Within HSE03, a 2D sheet of BiSb7Te12 in R3m, No. 160 (N = 2 layers) is found to have an ionization potential of 4.8 eV.

Within DFT-PBEsol, ordered Mg0.8Cd0.2S(100) surface in I-4m2, No. 119 (8.1 Å thick film) is found to have an ionization potential of 6.2 eV.

Within DFT (LDA), ordered In0.5Ga0.5P(11-20) surface in P3m1, No. 156 (8.0 Å thick film) is found to have an ionization potential of 5.6 eV.

A (100)-cut slab of HfO2 (hafnium oxide) (slab thickness of about 9 Å) was studied in HSE06@PBE, where its ionization potential equals 6.2 eV.

rock-salt LiBr(001) surface (13.8 Å thick film) was studied in DFT-PBEsol, where its ionization potential equals 6.6 eV.

Within DFT (LDA), Ga3N2As(100) surface in Imm2, No. 44 (3.4 Å thick film) is found to have an ionization potential of 5.8 eV.

Within rVV10, a 2D sheet of VMoO5 (vanadium molybdenum oxide) in P4/n, No. 85 (1 ML) is found to have an ionization potential of 5.9 eV.

The (110) surface of HfSiO4 in I41/amd (7.0 Å film) was studied in HSE06@PBE, where its ionization potential equals 9.1 eV.

A 2D sheet of Si6As5P was studied in PBE+D3(BJ) (remark: doubtful), where its ionization potential equals 5.4 eV.

A (10-10) slab of Sc2InAl3N6 (scandium indium aluminum nitride) in P31m, No. 157 (9.8 Å thick film) was studied in DFT-PBEsol, where its ionization potential equals 4.4 eV.

Within PBE0+D3(BJ), a 2D sheet of ordered Hf0.5Zr0.5S2 in P2/m, No. 10 (N = 3 layers) is found to have an ionization potential of 7.3 eV.

alpha-WO3(100) surface in P4/ncc, No. 130 (10.5 Å thick film) was studied in DFT (LDA), where its ionization potential equals 8.7 eV.

A 2D sheet of ordered Sn0.5Ge0.5SSe in Pm, No. 6 (N = 3 layers) was studied in PBE+D3(BJ) (remark: doubtful), where its ionization potential equals 5.5 eV.

A sheet of Bi2Sb2S3Te3 was studied in DFT (LDA), where its ionization potential equals 5.6 eV.

The (0001) surface of β-Si3N4 in P63/m (5.9 Å film) was studied in DFT-PBEsol, where its ionization potential equals 6.2 eV.

A (001) slab of AlN (aluminum nitride) in Fm-3m, No. 225 (10.1 Å thick film) was studied in DFT-PBE, where its ionization potential equals 4.8 eV. In experiments on AlN (P63mc), the ionisation energy is 9.5 eV (air-exposed epitaxial film, unchanged after sputter and anneal, synchrotron ARUPS).

Within r²SCAN+rVV10, a 2D sheet of ordered HfS0.5Se1.5 in Pm, No. 6 (N = 2 layers) (remark: doubtful) is found to have an ionization potential of 6.0 eV.

Within DFT-PBE, the (001) surface of LuN in Fm-3m (4.7 Å film) is found to have an ionization potential of 3.0 eV.

Within PBE+D4, the (010) surface of Au2S3 in Fdd2 (7.1 Å film) is found to have an ionization potential of 5.2 eV.

ordered In0.5Al0.5Sb(11-20) surface in R3m, No. 160 (9.1 Å thick film) was studied in DFT-PBEsol, where its ionization potential equals 4.8 eV.

Within HSE06@PBE, the (100) surface of Cd3SSeTe in Imm2 (8.9 Å film) is found to have an ionization potential of 5.9 eV.

Within DFT (LDA), a 2D sheet of PbBrI in P3m1, No. 156 (N = 3 layers) (remark: doubtful) is found to have an ionization potential of 6.1 eV.

Within DFT-PBEsol, ordered Cd0.5Hg0.5Se0.5Te0.5(11-20) surface in P3m1, No. 156 (6.6 Å thick film) is found to have an ionization potential of 5.4 eV.

Within DFT-PBEsol, a (110) slab of ZnSnSb2 (zinc tin antimonide) in I-42d, No. 122 (8.9 Å thick film) is found to have an ionization potential of 4.5 eV.

The (001) surface of rock-salt AgBr in Fm-3m (14.6 Å film) was studied in HSE06@PBE, where its ionization potential equals 6.4 eV. Measurements on AgBr (Fm-3m) find an ionisation energy of 6 eV (p-type).

Within r²SCAN+rVV10, a 2D sheet of WSSe in P-3m1, No. 164 (1 ML) (remark: doubtful) is found to have an ionization potential of 6.0 eV.

ordered CdS0.5Se0.5(11-20) surface in P3m1, No. 156 (6.3 Å thick film) was studied in DFT (LDA), where its ionization potential equals 6.1 eV.

A 2D sheet of NbS2Cl2 in C2/m, No. 12 (N = 2 layers) was studied in DFT-PBE, where its ionization potential equals 5.5 eV.

zinc-blende Si0.5Ge0.5(110) surface in F-43m, No. 216 (H-terminated 9.8 Å slab) was studied in rSCAN, where its ionization potential equals 4.7 eV.

A 2D sheet of r-BN in R3m, No. 160 (N = 4 layers) was studied in rev-vdW-DF2 (remark: doubtful), where its ionization potential equals 6.0 eV.

Within PBE+D3(BJ), a sheet of In4Te2SeS in Pm (1 layer) is found to have an ionization potential of 5.7 eV.

A (100) slab of Rb2S3 (rubidium sulfide) in Cmc21, No. 36 (14.7 Å thick film) was studied in PBE+D3(BJ), where its ionization potential equals 4.5 eV.